bare tungsten(110), tris(methylcyclopentadienyl)yttrium adsorbed, supercell area of 1.13 nm²
functional: transition-state theory on rev-vdW-DF2//r2SCAN+rVV10
remark: this method missed its lab check on desorption; crowded by its periodic images; the adsorbed molecule has a nearly broken bond
Ea(molecular desorption, 250 °C) in the Arrhenius rate law: 3.45 eV
base-10 logarithm of the rate constant for desorption of the intact molecule in s⁻¹ at 150 °C: -21.0
base-10 logarithm of the rate constant for desorption of the intact molecule in s⁻¹ at 250 °C: -13.1
base-10 logarithm of the rate constant for desorption of the intact molecule in s⁻¹ at 350 °C: -7.8
base-10 logarithm of the rate constant for desorption of the intact molecule in s⁻¹ at 450 °C: -4.0

bare ruthenium(0001), tricarbonyl(trimethylenemethane)ruthenium adsorbed on a full inhibitor layer of phenol (bound by phenol → C6H5O* + ½ H2; 2.5 per nm²), supercell area of 1.57 nm²
functional: transition-state theory on optB88-vdW//r2SCAN+rVV10
remark: not checked against measurements; with estimated vibrations
Ea(molecular desorption, 250 °C) in the Arrhenius rate law: 0.59 eV
base-10 logarithm of the rate constant for desorption of the intact molecule in s⁻¹ at 150 °C: 10.5
base-10 logarithm of the rate constant for desorption of the intact molecule in s⁻¹ at 250 °C: 11.9
base-10 logarithm of the rate constant for desorption of the intact molecule in s⁻¹ at 350 °C: 12.8

amorphous HfO2 with 6.7 OH/nm², diethylzinc adsorbed on a full inhibitor layer of aniline (bound by aniline + OH* → C6H6N* + H2O; 4.2 per nm²), supercell area of 1.19 nm²
functional: transition-state theory on ωB97M-V//r2SCAN+rVV10
remark: not checked against measurements; one patch of a glass that a learned potential made; with estimated vibrations
Ea(molecular desorption, 250 °C) in the Arrhenius rate law: 0.56 eV
base-10 logarithm of the rate constant for desorption of the intact molecule in s⁻¹ at 150 °C: 10.3
base-10 logarithm of the rate constant for desorption of the intact molecule in s⁻¹ at 250 °C: 11.6
base-10 logarithm of the rate constant for desorption of the intact molecule in s⁻¹ at 350 °C: 12.4